Computed values

We ran HSE06 on W on the Hf site neighboring Sn on the Hf site in monoclinic hafnium oxide (charge -1, spin 1/2, about C1 symmetry, nucleus: O with 2 Hf at 2.01 to 2.10 Å and 1 Sn at 2.06 Å, 4.61 Å from the atom with the most spin) (remark: this charge is never the stable one; may be spin-contaminated) and found that its net p spin on the atom (in its PAW sphere) is -0.039 electrons.